DFT results

## transition state in the aqueous oxidation of the Ge-Si bond of GeH2(SiH3)-SiH3 (a cluster model of SiGe) by HOCl, 3 further explicit waters, etchant at 1 mol/L, one-step oxidation; at this point: Ge-O forms, Si-O forms, Ge-Si breaks, O-Cl breaks and H transfer
B3LYP-D4/C-PCM results
Ge-Si distance (bond to the leaving group): 2.487 Å
magnitude of the imaginary frequency: 341 cm-1
Ge-O distance (forming bond): 2.736 Å
angle between the forming bond and the bond to the leaving group: 41 degrees

## the intermediate in the aqueous cleavage of the Ge-Si bond of Ge(SiH3)(OH)2-SiH3 (a cluster model of SiGe) by HF with acetic acid, 3 further explicit waters, etchant at 1 mol/L, its parts already together, associative path; at this point: adduct
B3LYP-D4/C-PCM results
Ge-Si distance (bond to the leaving group): 2.396 Å
Ge-F distance (new bond): 1.985 Å
angle between the new bond and the bond to the leaving group: 89 degrees

## second intermediate in the aqueous oxidation of the Ge-Si bond of Ge(SiH3)2(OH)-SiH3 (a cluster model of SiGe) by H2O2, 3 further explicit waters, etchant at 1 mol/L, multistep oxidation; at this point: with the bond broken and nothing in its place
B3LYP-D4/C-PCM results
Ge-Si distance (bond to the leaving group): 4.181 Å

## TS2 of the aqueous GeH(GeH$_3$)$_2$-SiH$_3$ + H2O reaction (Ge–Si cleavage, cluster model of SiGe), 3 further explicit waters, in pure water, direct path with no adduct; at this point: 2 H transfers
B3LYP-D4/C-PCM results
Ge-Si distance (bond to the leaving group): 4.800 Å
magnitude of the imaginary frequency: 804 cm-1

## the first transition state in the aqueous oxidation of the Ge-Si bond of Ge(SiH3)2(OH)-SiH3 (a cluster model of SiGe) by H2O2, 3 further explicit waters, etchant at 1 mol/L, multistep oxidation; at this point: Si-O forms and 2 H transfers
B3LYP-D4/C-PCM results
Ge-Si distance (bond to the leaving group): 2.406 Å
magnitude of the imaginary frequency: 650 cm-1

## the second transition state in the aqueous oxidation of the Ge-Si bond of Ge(GeH3)(SiH3)(OH)-SiH3 (a cluster model of SiGe) by HO2⁻, 3 further explicit waters, etchant at 1 mol/L, multistep oxidation; at this point: Ge-Si breaks
B3LYP-D4/C-PCM results
Ge-Si distance (bond to the leaving group): 3.021 Å
magnitude of the imaginary frequency: 38 cm-1

## the third transition state in the aqueous oxidation of the Ge-Si bond of GeH2(SiH3)-SiH3 (a cluster model of SiGe) by H2O2 with NH3, 3 further explicit waters, etchant at 1 mol/L, its parts already together, multistep oxidation; at this point: Ge-O forms, O-O breaks and 2 H transfers
B3LYP-D4/C-PCM results
remark: the vibrations don't confirm a saddle
Ge-Si distance (bond to the leaving group): 3.334 Å
magnitude of the imaginary frequency: 30 cm-1
Ge-O distance (forming bond): 3.269 Å
angle between the forming bond and the bond to the leaving group: 30 degrees

## first transition state in the aqueous oxidation of the Ge-Si bond of GeH(SiH3)2-SiH3 (a cluster model of SiGe) by HO2⁻, 3 further explicit waters, etchant at 1 mol/L, multistep oxidation; at this point: Si-O forms
B3LYP-D4/C-PCM results
Ge-Si distance (bond to the leaving group): 2.384 Å
magnitude of the imaginary frequency: 46 cm-1